Calculated properties

Calculations on O12 Si3 V2 Y2 in C2/c, monoclinic with r2SCAN+U+rVV10 yield a total magnetic moment per atom of 0.00 μB/atom. With r2SCAN meta-GGA, we obtain for Cu3In2 in P-3m1 a shear modulus G of 32 GPa and a Young's modulus (Y) of 88 GPa.